When SrTiO3 (R3m) (+2.25% biaxial strain in the (11-20) plane) is calculated with rev-vdW-DF2 (remark: doubtful: the cells may differ in a second way, such as a distortion that only some of them made, so their differences needn't come from the stated change), the energy relative to the unstrained cell is 11.23 meV/atom. When Ga3AlAs4 (R3m) (+2% uniaxial strain along [1-100]) is calculated with GFN1-xTB (tight binding), the energy relative to the unstrained cell is 2.231 meV/atom and the uniaxial stress, positive in tension is 1.539 GPa. We ran PET-MAD-S 1.6 (machine-learned potential) on HfNb2N3 (#139) (under uniaxial strain of +2% in the [001] direction, other dimensions fixed) and found that its energy relative to the unstrained cell is 5.168 meV/atom and its uniaxial stress, positive in tension is 7.368 GPa. When Sc2InN3 (#12) (ε_[001] = -0.75%, uniaxial) is calculated with PET-OMat-S (machine-learned potential), the energy relative to the unstrained cell is 0.612 meV/atom and the uniaxial stress, positive in tension is -2.196 GPa. We ran MACE-MPA-0 (machine-learned potential) on YScN2 (#123) (+3.6% shear, axes [001] and [110]) and found that its energy relative to the unstrained cell is 7.993 meV/atom and its shear stress is 5.339 GPa. When ZrN (#194) (-4.5% (0001) biaxial strain) is calculated with PET-OMat-S (machine-learned potential), the energy relative to the unstrained cell is 85.47 meV/atom and the mean in-plane stress, positive in tension is -26.55 GPa. When BaAuInAs2 (#156) (ε_[0001] = +3%, uniaxial) is calculated with optB88-vdW, the energy relative to the unstrained cell is 4.674 meV/atom and the uniaxial stress, positive in tension is 1.715 GPa. We ran MACE-MPA-0 (machine-learned potential) on CaSrTi2O6 (#99) (+1.5% (001) biaxial strain) and found that its energy relative to the unstrained cell is 4.550 meV/atom and its mean in-plane stress, positive in tension is 4.057 GPa. When Co2Ni3CuAl6 (#8) (ε_[001] = -3%, uniaxial) is calculated with EAM (force field), the energy relative to the unstrained cell is 3.068 meV/atom and the uniaxial stress, positive in tension is -2.690 GPa. We ran PET-OMat-S (machine-learned potential) on GeSiN2O (#8) (+3% (001) biaxial strain) and found that its energy relative to the unstrained cell is 20.04 meV/atom and its mean in-plane stress, positive in tension is 8.091 GPa. When W3MoO12 (#123) (+2% (110) biaxial strain) is calculated with DFT-LDA, the energy relative to the unstrained cell is 14.22 meV/atom and the mean in-plane stress, positive in tension is 8.455 GPa. We ran DFT (r2SCAN) on Na2TeO3 (#28) (under uniaxial strain of +1.5% in the [100] direction, other dimensions fixed) (remark: doubtful: it includes the strain energy of another functional's geometry) and found that its energy relative to the unstrained cell is 1.947 meV/atom. When MoSeS (#164) (+0.8% (0001) biaxial strain) is calculated with PET-OMat-S+D3(BJ) (machine-learned potential), the energy relative to the unstrained cell is 1.828 meV/atom and the mean in-plane stress, positive in tension is 1.905 GPa. When RbLaTiO4 (#107) (-1.6% (100) biaxial strain) is calculated with CHGNet 0.3.0 (machine-learned potential), the energy relative to the unstrained cell is 3.149 meV/atom and the mean in-plane stress, positive in tension is -1.899 GPa. When a sheet of AlTaSe2Te2 (-3% uniaxial strain along a shortest lattice vector) is calculated with SevenNet-l3i5 (machine-learned potential), the energy relative to the unstrained cell is 4.068 meV/atom and the uniaxial stress, positive in tension is -1.097 N/m. When m-HfO2 (-1.5% (100) biaxial strain) is calculated with MACE-MPA-0 (machine-learned potential), the energy relative to the unstrained cell is 6.837 meV/atom and the mean in-plane stress, positive in tension is -6.364 GPa. When Pt3NiGe2Si2 (#6) (ε_[010] = +1.2%, uniaxial) is calculated with SevenNet-0 (machine-learned potential), the energy relative to the unstrained cell is 0.202 meV/atom and the uniaxial stress, positive in tension is 0.355 GPa. When YScSi2O7 (#5) (+3% (010) biaxial strain) is calculated with DFT (PBEsol) (remark: doubtful), the energy relative to the unstrained cell is 17.39 meV/atom. When SiO2 (P6222) (+1% uniaxial strain along [0001], other dimensions held) is calculated with non-SCC DFTB (tight binding), the energy relative to the unstrained cell is 0.859 meV/atom and the uniaxial stress, positive in tension is 2.107 GPa. When In2SeS (#187) (+2% (0001) biaxial strain, out-of-plane dimension fixed) is calculated with rev-vdW-DF2, the energy relative to the unstrained cell is 5.915 meV/atom and the mean in-plane stress, positive in tension is 1.627 GPa. We ran PET-OMAD-S (machine-learned potential) on WTiO4 (#47) (-1.5% (100) biaxial strain) and found that its energy relative to the unstrained cell is 6.014 meV/atom and its mean in-plane stress, positive in tension is -6.115 GPa. When GeSi6C7 (#119) (-1% (100) biaxial strain) is calculated with MACE-MPA-0+D3(BJ) (machine-learned potential), the energy relative to the unstrained cell is 3.471 meV/atom and the mean in-plane stress, positive in tension is -5.335 GPa. We ran PET-OMat-S (machine-learned potential) on CuCo5S8 (#216) (+1% (111) biaxial strain, out-of-plane dimension fixed) and found that its energy relative to the unstrained cell is 1.738 meV/atom and its mean in-plane stress, positive in tension is 1.986 GPa. We ran PET-OMAD-S (machine-learned potential) on Si2GeSn (#156) (+3% (0001) biaxial strain) and found that its energy relative to the unstrained cell is 17.67 meV/atom and its mean in-plane stress, positive in tension is 3.778 GPa. When MgZn2O3 (#36) (+3% (001) biaxial strain) is calculated with PET-MAD-S 1.6 (machine-learned potential), the energy relative to the unstrained cell is 12.41 meV/atom and the mean in-plane stress, positive in tension is 5.214 GPa. We ran PET-MAD-S 1.6+D3(BJ) (machine-learned potential) on Ga4TeSe3 (#10) (+4.5% (001) biaxial strain, out-of-plane dimension fixed) and found that its energy relative to the unstrained cell is 33.57 meV/atom and its mean in-plane stress, positive in tension is 4.189 GPa. We ran PBE+D3(BJ) on Hf4SSe7 (#8) (-2.4% (100) biaxial strain) and found that its energy relative to the unstrained cell is 13.99 meV/atom and its mean in-plane stress, positive in tension is -3.635 GPa. We ran MACE-MPA-0 (machine-learned potential) on ScBiAl2O6 (#146) (ε_[0001] = -1.6%, uniaxial) and found that its energy relative to the unstrained cell is 1.705 meV/atom and its uniaxial stress, positive in tension is -3.192 GPa. We ran PET-MAD-S 1.6+D3(BJ) (machine-learned potential) on BiSbTe3 (R3m) (+1.5% uniaxial strain along [11-20]) and found that its energy relative to the unstrained cell is 0.922 meV/atom and its uniaxial stress, positive in tension is 0.575 GPa. When Mg2CdZn3O6 (#8) (+1% (001) biaxial strain) is calculated with MACE-MPA-0 (machine-learned potential), the energy relative to the unstrained cell is 0.823 meV/atom and the mean in-plane stress, positive in tension is 1.001 GPa. When Sc4InAlN6 (#8) (+1.8% shear, axes [100] and [010]) is calculated with PET-OMAD-S (machine-learned potential), the energy relative to the unstrained cell is 1.188 meV/atom and the shear stress is 1.944 GPa. When In2AlGaO6 (#146) (+2% (0001) biaxial strain, out-of-plane dimension fixed) is calculated with PET-OMat-S (machine-learned potential), the energy relative to the unstrained cell is 11.99 meV/atom and the mean in-plane stress, positive in tension is 8.267 GPa.